Q: What does r2SCAN give for NaSn3Se6 (P21/m)?
A: The shear modulus is 13 GPa and the Young's modulus is 32 GPa.